Calculated properties

With r2SCAN meta-GGA, we obtain for tetragonal YAu₂Al₂ (P4/nmm) a wavelength of the dip in reflectivity of 410 nm and a minimum reflectance of the dip of 39 %. With r2SCAN+rVV10, we obtain for Ca3BiTe4 (I4/mmm) a wavelength of the dip in reflectivity of 590 nm and a minimum reflectance of the dip of 11 %. With r2SCAN meta-GGA, we obtain for tetragonal Hf₄MnPd (P4/mmm) a wavelength of the dip in reflectivity of 450 nm and a minimum reflectance of the dip of 48 %. Calculations on monoclinic CoAlSi (P2₁/m) with r2SCAN meta-GGA yield a wavelength of the dip in reflectivity of 490 nm and a minimum reflectance of the dip of 38 %. Calculations on ScHf3N2 (P-3m1) with r2SCAN meta-GGA yield a wavelength of the dip in reflectivity of 730 nm and a minimum reflectance of the dip of 36 %. Calculations on ZrAuGaSn (Pmmm) with r2SCAN meta-GGA yield a wavelength of the dip in reflectivity of 660 nm and a minimum reflectance of the dip of 52 %. Calculations on cubic Ba₄O₃F (Pm3̄m) with r2SCAN meta-GGA yield a wavelength of the dip in reflectivity of 560 nm and a minimum reflectance of the dip of 0.0 %. Calculations on monoclinic Ba₃Pd₂Sb₄ (C2/m) with r2SCAN+rVV10 yield a wavelength of the dip in reflectivity of 520 nm and a minimum reflectance of the dip of 39 %. With r2SCAN meta-GGA, we obtain for V6SiSb (Pm-3) a wavelength of the dip in reflectivity of 400 nm and a minimum reflectance of the dip of 55 %. With r2SCAN meta-GGA, we obtain for monoclinic La₃Pt₂P₄ (C2/m) a wavelength of the dip in reflectivity of 430 nm and a minimum reflectance of the dip of 38 %. Calculations on BaMgZnAl2 (Imm2) with r2SCAN meta-GGA yield a wavelength of the dip in reflectivity of 470 nm and a minimum reflectance of the dip of 53 %. With r2SCAN+rVV10, we obtain for rhombohedral BiSn₃Te₄ (R3̄m) a wavelength of the dip in reflectivity of 520 nm and a minimum reflectance of the dip of 72 %. With r2SCAN meta-GGA, we obtain for tetragonal LaOs₂Si₂ (I4/mmm) a wavelength of the dip in reflectivity of 630 nm and a minimum reflectance of the dip of 35 %. Calculations on Y2PdN2 (I4/mmm) with r2SCAN meta-GGA yield a wavelength of the dip in reflectivity of 420 nm and a minimum reflectance of the dip of 21 %. Calculations on tetragonal Ta₂NiRh (P4mm) with r2SCAN meta-GGA yield a wavelength of the dip in reflectivity of 540 nm and a minimum reflectance of the dip of 53 %. With r2SCAN meta-GGA, we obtain for rhombohedral TaNb₆Ge (R3̄m) a wavelength of the dip in reflectivity of 440 nm and a minimum reflectance of the dip of 49 %. Calculations on cubic MgTiCoNi (F4̄3m) with r2SCAN meta-GGA yield a wavelength of the dip in reflectivity of 460 nm and a minimum reflectance of the dip of 51 %. Calculations on hexagonal YbPtIn (P6̄2m) with r2SCAN meta-GGA yield a wavelength of the dip in reflectivity of 530 nm and a minimum reflectance of the dip of 49 %. With r2SCAN meta-GGA, we obtain for Y3Rh5Ga2 (P4/mbm) a wavelength of the dip in reflectivity of 410 nm and a minimum reflectance of the dip of 36 %. With r2SCAN meta-GGA, we obtain for tetragonal Sr₂CuAg₃Sn₄ (P4̄m2) a wavelength of the dip in reflectivity of 520 nm and a minimum reflectance of the dip of 33 %. Calculations on rhombohedral BaAu₄In₂Ga (R3̄m) with r2SCAN meta-GGA yield a wavelength of the dip in reflectivity of 650 nm and a minimum reflectance of the dip of 65 %. Calculations on cubic BaPd₄Sn₁₂ (Im3̄) with r2SCAN meta-GGA yield a wavelength of the dip in reflectivity of 640 nm and a minimum reflectance of the dip of 64 %. Calculations on Ca3YHf2As6 (C2/m) with r2SCAN meta-GGA yield a wavelength of the dip in reflectivity of 410 nm and a minimum reflectance of the dip of 26 %. With r2SCAN meta-GGA, we obtain for orthorhombic Sc₂Ni₃Si₅ (Cmc2₁) a wavelength of the dip in reflectivity of 680 nm and a minimum reflectance of the dip of 52 %.